polar Pca2₁ phase of HfO2 with 3.12 cat.% Mg and 6.25 cat.% Ta, zero external stress, one Hf29Ta2MgO64 SQS supercell, one domain, index 1 for the long axis and 3 for the polar axis, pointing along P relative to fluorite by DFT-LDA (remark: not checked against measurements) -> elastic constant C44 94 GPa, elastic constant C55 98 GPa, elastic constant C66 139 GPa
HfO2:S in the polar Pca21 orthorhombic phase, 1.56% anion-site substitution, fully relaxed (zero stress), Hf32O63S supercell, single ferroelectric domain, Voigt axes 1 ∥ long lattice vector and 3 ∥ P counted from fluorite by HSE06 hybrid DFT (remark: not checked against measurements) -> elastic constant C44 96 GPa, elastic constant C55 91 GPa, elastic constant C66 132 GPa
N,H-codoped polar orthorhombic HfO2 (Pca2_1) with N on 3.12% and H on 3.12% of the anion sites, fully relaxed (zero stress), Hf32O60N2H2 supercell, single ferroelectric domain, Voigt axes 1 ∥ long lattice vector and 3 ∥ P counted from fluorite by r2SCAN+rVV10 (remark: not checked against measurements) -> elastic constant C44 93 GPa, elastic constant C55 96 GPa, elastic constant C66 134 GPa
polar orthorhombic Hf0.25Zr0.75O2 (space group 29) with a cation-site Si fraction of 6.25%, zero external stress, one Zr23Hf7Si2O64 SQS supercell, one domain, index 1 for the long axis and 3 for the polar axis, pointing along P relative to fluorite by r2SCAN meta-GGA (remark: not checked against measurements; a more distorted form of the stress-free polar phase is lower) -> elastic constant C44 77 GPa, elastic constant C55 35 GPa, elastic constant C66 87 GPa
polar orthorhombic ZrO2 (space group 29) with a cation-site Sn fraction of 6.25%, (001)-oriented film, ε = +2% (biaxial), one Zr30Sn2O64 special quasirandom structure, monodomain, x1 along the long cell axis, x3 along P referenced to fluorite by r2SCAN meta-GGA (remark: not checked against measurements) -> elastic constant C44 79 GPa, elastic constant C55 46 GPa, elastic constant C66 86 GPa
polar orthorhombic (Pca21) Hf0.25Zr0.75O2 with Ca on 6.25% of the cation sites and compensating vacancies on 3.12% of the O sites, zero external stress, one Zr23Hf7Ca2O62 SQS supercell, one domain, index 1 for the long axis and 3 for the polar axis, pointing along P relative to fluorite by DFT-LDA (remark: not checked against measurements) -> elastic constant C44 80 GPa, elastic constant C55 77 GPa, elastic constant C66 107 GPa
polar Pca2₁ phase of Hf0.5Zr0.5O2 with 6.25 cat.% Mg and 6.25 cat.% W, zero external stress, one Hf14Zr14Mg2W2O64 SQS supercell, one domain, index 1 for the long axis and 3 for the polar axis, pointing along P relative to fluorite by DFT-LDA (remark: not checked against measurements) -> elastic constant C44 85 GPa, elastic constant C55 88 GPa, elastic constant C66 123 GPa
polar orthorhombic (Pca21) Hf0.5Zr0.5O2 with C on 1.56% of the anion sites and compensating vacancies on 1.56% of the O sites, zero external stress, one Hf16Zr16CO62 SQS supercell, one domain, index 1 for the long axis and 3 for the polar axis, pointing along P relative to fluorite by r2SCAN+rVV10 (remark: not checked against measurements) -> elastic constant C44 85 GPa, elastic constant C55 83 GPa, elastic constant C66 116 GPa
polar orthorhombic (Pca21) ZrO2 with Mg on 6.25% of the cation sites and Nb on 12.5% of the cation sites, stress-free, one quasi-random Zr26Nb4Mg2O64 cell, single domain, axis 1 the long one and 3 along the polarization as counted from fluorite by r2SCAN meta-GGA (remark: not checked against measurements) -> elastic constant C44 78 GPa, elastic constant C55 70 GPa, elastic constant C66 108 GPa
polar Pca2₁ phase of HfO2 with 3.12 cat.% Sc and 3.12 cat.% P, zero external stress, one Hf30ScPO64 SQS supercell, one domain, index 1 for the long axis and 3 for the polar axis, pointing along P relative to fluorite by r2SCAN+rVV10 (remark: not checked against measurements) -> elastic constant C44 91 GPa, elastic constant C55 86 GPa, elastic constant C66 125 GPa
ZrO2:(Y,H) in the polar Pca2₁ phase, 3.12% cation-site Y and 1.56% anion-site H, zero external stress, one Zr31YO63H SQS supercell, one domain, index 1 for the long axis and 3 for the polar axis, pointing along P relative to fluorite by HSE06 hybrid DFT (remark: not checked against measurements) -> elastic constant C44 88 GPa, elastic constant C55 80 GPa, elastic constant C66 118 GPa
polar Pca2₁ phase of ZrO2 with 6.25 cat.% Mg and 6.25 cat.% Mo, zero external stress, one Zr28Mg2Mo2O64 SQS supercell, one domain, index 1 for the long axis and 3 for the polar axis, pointing along P relative to fluorite by DFT-LDA (remark: not checked against measurements) -> elastic constant C44 79 GPa, elastic constant C55 82 GPa, elastic constant C66 115 GPa
polar orthorhombic (Pca21) Hf0.5Zr0.5O2 with Al on 6.25% of the cation sites, Ti on 3.12% of the cation sites and compensating vacancies on 1.56% of the O sites, stress-free, one quasi-random Zr15Hf14Al2TiO63 cell, single domain, axis 1 the long one and 3 along the polarization as counted from fluorite by DFT-LDA (remark: not checked against measurements) -> elastic constant C44 74 GPa, elastic constant C55 70 GPa, elastic constant C66 109 GPa
polar Pca2₁ phase of Hf0.5Zr0.5O2 with 3.12 cat.% Ba and 6.25 cat.% Ta, zero external stress, one Zr15Hf14Ta2BaO64 SQS supercell, one domain, index 1 for the long axis and 3 for the polar axis, pointing along P relative to fluorite by DFT (PBEsol) (remark: not checked against measurements) -> elastic constant C44 82 GPa, elastic constant C55 83 GPa, elastic constant C66 118 GPa
polar orthorhombic (Pca21) HfO2 with C on 3.12% of the anion sites and compensating vacancies on 3.12% of the O sites, fully relaxed (zero stress), Hf32C2O60 supercell, single ferroelectric domain, Voigt axes 1 ∥ long lattice vector and 3 ∥ P counted from fluorite by r2SCAN meta-GGA (remark: not checked against measurements) -> elastic constant C44 88 GPa, elastic constant C55 85 GPa, elastic constant C66 123 GPa
polar orthorhombic (Pca21) HfO2 with Y on 12.5% of the cation sites, Ge on 6.25% of the cation sites and compensating vacancies on 3.12% of the O sites, stress-free, one quasi-random Hf26Y4Ge2O62 cell, single domain, axis 1 the long one and 3 along the polarization as counted from fluorite by DFT-LDA (remark: not checked against measurements) -> elastic constant C44 55 GPa, elastic constant C55 67 GPa, elastic constant C66 101 GPa
polar orthorhombic (Pca21) Hf0.5Zr0.5O2 with Ga on 3.12% of the cation sites and F on 1.56% of the anion sites, stress-free, one quasi-random Zr16Hf15GaO63F cell, single domain, axis 1 the long one and 3 along the polarization as counted from fluorite by r2SCAN+rVV10 (remark: not checked against measurements) -> elastic constant C44 86 GPa, elastic constant C55 87 GPa, elastic constant C66 127 GPa
polar orthorhombic (Pca21) ZrO2 with C on 1.56% of the anion sites and compensating vacancies on 1.56% of the O sites, fully relaxed (zero stress), Zr32CO62 supercell, single ferroelectric domain, Voigt axes 1 ∥ long lattice vector and 3 ∥ P counted from fluorite by DFT-LDA (remark: not checked against measurements) -> elastic constant C44 77 GPa, elastic constant C55 80 GPa, elastic constant C66 111 GPa
polar orthorhombic (Pca21) ZrO2 with Ca on 6.25% of the cation sites and compensating vacancies on 3.12% of the O sites, (001)-oriented film, ε = +2% (biaxial), one Zr30Ca2O62 special quasirandom structure, monodomain, x1 along the long cell axis, x3 along P referenced to fluorite by DFT (PBEsol) (remark: not checked against measurements; the polar phase is strongly distorted) -> elastic constant C44 60 GPa, elastic constant C55 48 GPa, elastic constant C66 64 GPa
polar orthorhombic (Pca21) Hf0.25Zr0.75O2 with Al on 6.25% of the cation sites and compensating vacancies on 1.56% of the O sites, stress-free, one quasi-random Zr23Hf7Al2O63 cell, single domain, axis 1 the long one and 3 along the polarization as counted from fluorite by HSE06 hybrid DFT (remark: not checked against measurements) -> elastic constant C44 73 GPa, elastic constant C55 50 GPa, elastic constant C66 92 GPa
12.5 cat% Al-doped polar orthorhombic ZrO2 (Pca21) with charge-compensating vacancies on 3.12% of the oxygen sites and dopants sequentially filling neighboring cation layers perpendicular to the c axis, fully relaxed (zero stress), Zr28Al4O62 supercell, single ferroelectric domain, Voigt axes 1 ∥ long lattice vector and 3 ∥ P counted from fluorite by HSE06 hybrid DFT (remark: not checked against measurements; the polar phase is strongly distorted) -> elastic constant C44 66 GPa, elastic constant C55 5 GPa, elastic constant C66 83 GPa
polar orthorhombic (Pca21) Hf0.5Zr0.5O2 with Y on 3.12% of the cation sites and F on 1.56% of the anion sites, stress-free, one quasi-random Zr16Hf15YO63F cell, single domain, axis 1 the long one and 3 along the polarization as counted from fluorite by r2SCAN+rVV10 (remark: not checked against measurements) -> elastic constant C44 91 GPa, elastic constant C55 92 GPa, elastic constant C66 130 GPa
polar orthorhombic (Pca21) ZrO2 with Gd on 12.5% of the cation sites and compensating vacancies on 3.12% of the O sites, (001)-oriented film, ε = +2% (biaxial), one Zr28Gd4O62 special quasirandom structure, monodomain, x1 along the long cell axis, x3 along P referenced to fluorite by DFT-LDA (remark: not checked against measurements; a more distorted form of the stress-free polar phase is lower) -> elastic constant C44 69 GPa, elastic constant C55 63 GPa, elastic constant C66 88 GPa
polar Pca2₁ phase of Hf0.5Zr0.5O2 with 9.38 cat.% La and 9.38 cat.% V, zero external stress, one Hf13Zr13La3V3O64 SQS supercell, one domain, index 1 for the long axis and 3 for the polar axis, pointing along P relative to fluorite by r2SCAN+rVV10 (remark: not checked against measurements; the polar phase is strongly distorted) -> elastic constant C44 60 GPa, elastic constant C55 27 GPa, elastic constant C66 64 GPa